Calculated properties

Interstitial O in m-HfO2 (charge -1, spin 1/2, about C1 symmetry, nucleus: O with 2 O at 2.03 to 2.30 Å and 3 Hf at 2.10 to 2.35 Å, part of the defect and with the most spin) was studied in DFT-HSE06 (remark: this charge is never the stable one), where its principal ¹⁷O hyperfine value (smallest in size) equals 41.7 MHz, its principal ¹⁷O hyperfine value (middle in size) equals 42.6 MHz, its principal ¹⁷O hyperfine value (largest in size) equals -251 MHz and its core-polarization part of the isotropic ¹⁷O hyperfine coupling equals 85.1 MHz.
Within DFT-HSE06, a C dopant on a Si site in alpha-quartz O2Si (space group P3_221, no. 154) (charge -1, spin 1/2, about C1 symmetry, nucleus: O with 2 Si at 1.60 to 1.61 Å, 3.78 Å from the atom with the most spin) (remark: this charge is never the stable one) is found to have a principal ¹⁷O hyperfine value (smallest in size) of -7.20 MHz, a principal ¹⁷O hyperfine value (middle in size) of -7.25 MHz, a principal ¹⁷O hyperfine value (largest in size) of -9.07 MHz and a core-polarization part of the isotropic ¹⁷O hyperfine coupling of 0.21 MHz.